DFT results

* Y2PtTe, (11-20) film, about 10 Å thick (on the ordered crystal's own axes): HSEsol+SOC calculated bandgap 0.00 eV
* MgI2 (space group P3m1), sheet, 4 layers: r²SCAN+D3(BJ)+SOC E_vac − E_CBM 2.57 eV
* LaScMn₆Rh₆P₈ (space group P6̄m2): PET-OMat-S (machine-learned potential) C44 91.04 GPa, maximum zone-centre vibrational frequency of the computational cell 424.6 cm⁻¹, excess enthalpy over a mechanical mixture of P6̄m2 ScMn₃Rh₃P₄ and P6̄m2 LaMn₃Rh₃P₄ 2.351 meV atom⁻¹, isotropic Poisson ratio (VRH) 0.242, polycrystalline longitudinal elastic wave velocity v_l 5.621 km s⁻¹, v_t (polycrystal) 3.279 km s⁻¹
* LaAu10Ag2 (space group P-1), neutral Ag vacancy (site 2 of 2), 26-atom cell, from the pure elements: DFT-HSE06 (remark: doubtful: it includes the strain energy of another functional's geometry) E_f 0.60 eV
* CsGeBiBr₆ (space group P312), (112̄0) face, 3.6-Å-thick slab: DFT-PBEsol E_vac − E_CBM 3.64 eV
* Heusler Co₂MnGa (space group Fm3̄m), W-for-Ga substitution, 1/8 substitution: MACE-MPA-0 (machine-learned potential) substitution energy 1.04 eV
* ordered Sn₀.₁₂₅Ge₀.₇₅Si₀.₁₂₅ (space group Cm), Sb-for-Ge substitution (site 4 of 12), 1/36 substitution: r²SCAN+SOC (remark: doubtful: it includes the strain energy of another functional's geometry) substitution energy 0.89 eV
* Y₈GaP₃Se₄ (space group R3̄m), neutral antisite Se on the P sublattice, supercell of 32 atoms: vdW-DF3-opt2 N(E) within ~0.4 eV of E_F 0.332 states/eV per atom
* Rh₃Al (space group P4/mbm), neutral antisite Al on the Rh sublattice (12-fold site), supercell of 32 atoms: optPBE-vdW N(E) within ~0.4 eV of E_F 0.812 states/eV per atom
* MgAl10O16 (space group R3m), H substituting for O (site 1 of 8), 1 in 16: GW (G0W0@r²SCAN) calculated widest gap in the density of states around E_F 3.298 eV, calculated electronic gap between occupied and empty levels 2.281 eV
* Ti₄IrCo (space group P4/mmm): DFT-r2SCAN N(E) within ~0.4 eV of E_F 0.692 states/eV per atom, spin polarisation near the Fermi level 4.21 %, maximum spin magnetic moment on a single atom 1.232 Bohr magnetons
* Zr₆V₅BiC₂ (space group Cm), short dopant–dopant distance: DFT-HSE06 (remark: doubtful: the cells may differ in a second way, such as a distortion that only some of them made, so their differences needn't come from the stated change) N(E) within ~0.4 eV of E_F 0.662 states/eV per atom
* In₇P₆As (space group Imm2), Ge-for-In substitution (site 3 of 4), 1/14 substitution: DFT-HSE06 calculated widest gap in the density of states around E_F 0.894 eV, calculated electronic gap between occupied and empty levels 0.000 eV
* Cu3SbSe4 (space group I-42m), Ir substituting for Sb, 1 in 4: DFT-PBEsol N(E) within ~0.4 eV of E_F 0.402 states/eV per atom
* Ca3IrSn3 (space group C2/m), (110) surface, 8.4 Å film: vdW-DF2 electron work function 2.95 eV
* Mn₂HfWO₈ (space group Cmmm), (010) face, 3.5-Å-thick slab: PBEsol+DMFT (remark: not the ground state) largest persistent d-electron local moment in the paramagnet 3.961 Bohr magnetons, maximum instantaneous local moment of a d shell 4.035 Bohr magnetons